{"compound": "amorphous multicomponent oxide with In, Ga and Zn cations in a mole ratio of 1:1:2", "system": "O atom (bonded to 1 Ga and 2 Zn; 3.20 Å from the defect) at an O vacancy (charge 0; the missing O was bonded to 1 In, 1 Ga and 2 Zn; nearest metals Ga at 1.7 Å, Zn at 1.7 Å, In at 1.8 Å, Zn at 2.3 Å and In at 3.4 Å)", "method": "HSE06 on r2SCAN geometries", "remark": "such values missed their lab check; a learned potential made the glass", "quadrupole coupling C_Q of ¹⁷O [MHz]": 4.45}
{"compound": "near-interface N dangling bond back-bonded to three Ga for SiO2 on polar Al0.25Ga0.75N faces", "system": "at a depth of 1.1 Å in Al0.25Ga0.75N, measured from interface 2 between its N face (000-1) and SiO2", "method": "HSE06", "remark": "one site in one model; shallow levels aren't counted; the defect moves or rebonds away from this site", "stable charge with the Fermi level at the VBM of Al0.25Ga0.75N [e]": 1, "stable charge with the Fermi level at the CBM of Al0.25Ga0.75N [e]": -1}
{"compound": "gas-phase reaction [InH2(SMe)]2 → 2 InH2(SMe)", "method": "ωB97M(2)//PBE0-D3(BJ)", "remark": "not checked against measurements", "dissociation enthalpy at 298 K [kJ/mol]": 163.6}
{"compound": "Ru (0001), bare", "system": "inhibitor layer of methanethiol (bound by MeSH → CH3S* + ½ H2), simulation cell cross-section 1.57 nm²", "method": "rev-vdW-DF2//r2SCAN+rVV10", "remark": "r2SCAN+rVV10 missed its lab check on layers' densities and losses", "reaction energy per added molecule (from 5.1 to 5.7 per nm²) [eV]": -1.44, "reaction energy per added molecule (from 5.7 to 6.3 per nm²) [eV]": -1.34, "reaction energy per added molecule (from 6.3 to 7 per nm²) [eV]": -0.36}
{"compound": "gaseous N,N'-diisopropylformamidine (HiPr-fmd)", "system": "N atom (bonded to H and 2 C), isolated-molecule calculation", "method": "PBEsol ΔSCF on r2SCAN+rVV10 geometries", "core-level N 1s binding energy (from the vacuum level, calibrated to one measured line) [eV]": 405.07, "core-level N 1s binding-energy shift (relative to N bonded to 3 H in gaseous NH3) [eV]": -0.45}
{"compound": "Cd-doped, O-deficient tetragonal Hf0.5Zr0.5O2 (P42/nmc) with Cd on 6.25% of cation sites and compensating vacancies on 3.12% of O sites", "system": "0 GPa, Hf15Zr15Cd2O62 quasirandom supercell, single configuration", "method": "r2SCAN+rVV10", "remark": "the tetragonal cell is distorted, and is tetragonal only on average", "effective coordination number of Cd": 6.4, "mean bond length of Cd [Å]": 2.336, "effective coordination number of Hf": 6.6, "mean bond length of Hf [Å]": 2.125, "effective coordination number of Zr": 6.8, "mean bond length of Zr [Å]": 2.158}
{"compound": "amorphous InGaZnO4 of low density (5.24 g/cm³)", "system": "Zn atom (neighbours O at 1.95, 1.96, 1.99 and 2.01 Å; nearest metal In at 2.89 Å; 2.93 Å from the defect) at interstitial H (charge +1; as a hydroxyl; nearest metals Ga at 2.4 Å, Zn at 2.5 Å, In at 2.9 Å, Zn at 2.9 Å and Zn at 3.0 Å)", "method": "LAK on r2SCAN geometries", "remark": "such values missed their lab check; a learned potential made the glass; includes a lasting rearrangement of the glass", "quadrupole coupling C_Q of ⁶⁷Zn [MHz]": 28.5, "field-gradient asymmetry η": 0.07}
{"compound": "corundum Al2O3", "system": "space group R-3c, zero stress", "method": "HSE06 on r2SCAN+rVV10 geometries", "remark": "not checked against measurements; the corundum cell's phonons weren't tested", "computed band gap [eV]": 8.20}
{"compound": "BF2 adsorbate on Mo(321)", "method": "RPBE//rev-vdW-DF2", "remark": "the same calculation in rev-vdW-DF2 missed its lab check", "formation energy (against HF(g), BH3(g) and H2(g)) [eV]": -2.77}
{"compound": "wurtzite-type AlN with beryllium substituted on 8.33% and tin on 8.33% of the cation sites", "system": "0 GPa, Al40Be4Sn4N48 quasirandom supercell, single configuration", "method": "LDA", "longitudinal sound speed along c at open circuit [km/s]": 9.96}
{"compound": "the aqueous cleavage of the Si-O bond of Si(OSiH3)2(CH3)-OSiH3 (a cluster model of a low-k organosilicate) by water (helped by ethylenediamine)", "system": "3 further explicit waters, etchant at 1 mol/L, associative path", "method": "r2SCAN-D4/SMD//B3LYP-D4", "remark": "this method missed its lab check; the change with temperature is unreliable", "log10 of the Eyring rate per bond in s⁻¹ (80 °C, 1 mol/L of etchant)": 2.9}
{"compound": "benzotriazole adsorbed on dried amorphous SiO2, with strained, exposed Si and 1.4 free OH per nm²", "system": "molecular adsorption, coverage 0.69 nm⁻²", "method": "r2SCAN+rVV10", "remark": "one small patch, and a learned potential made the glass; the surface is metastable, as it has a lower form", "shortest bond from adsorbate N to surface Si [Å]": 1.89, "largest change in N-N bond length on adsorption [Å]": -0.034}
{"compound": "hydrogen-passivated (2×1) reconstruction of the silicon (001) surface, outside the reaction site", "system": "reaction GeH3* + H* → GeH2* + H2(g) (elimination from an adsorbed fragment; the group's H leaves with the other site's H) at neighbouring atoms of two dimers in one row (Ge-GeH3 and Ge-H), periodic surface cell, 2.36 nm²", "method": "HSE06-D3(BJ)//r2SCAN+rVV10", "remark": "not checked against measurements", "reaction energy (to the separated products) [eV]": 0.94, "reaction energy (to the adsorbed products, before desorption) [eV]": 0.91, "desorption energy of the gaseous product [eV]": 0.03}
{"compound": "H abstraction from adsorbed SiH2OC(CH3)(CHC(CH3)(O)), giving SiHOC(CH3)(CHC(CH3)(O))* + H*, on Co/Si-terminated CoSi(100)", "method": "RPBE//rev-vdW-DF2", "remark": "the top lies below the separated reactants or products", "activation barrier from the adsorbed reactant [eV]": 0.35}
{"compound": "gaseous GaHBr2", "system": "name: dibromohydridogallium", "method": "CCSD(T)//ωB97X-D3(BJ)", "remark": "not checked against measurements", "adiabatic ionization energy [eV]": 10.25, "vertical electron affinity [eV]": 0.27, "adiabatic electron affinity [eV]": 1.38, "anion vertical detachment energy [eV]": 2.53}
{"compound": "surface reaction SiFCH3(ad) → CH3(ad) + SiF(ad) on Si-terminated MoSi2(10-11) (hexagonal phase)", "method": "r2SCAN+rVV10//rev-vdW-DF2", "remark": "the same calculation in rev-vdW-DF2 missed its lab check", "activation barrier from the adsorbed reactant [eV]": 1.11}